First-principles data

1. Ca3Ga4Si2 [C2/m], (001) surface, 16.5 Å film: PET-MAD-S 1.6 (machine-learned potential) γ_surf 0.81 J m-2
2. Hf4MnFe3(110) surface [P4/mmm], 8.8-Å-thick slab: DFT-PBEsol γ_surf 2.46 J m-2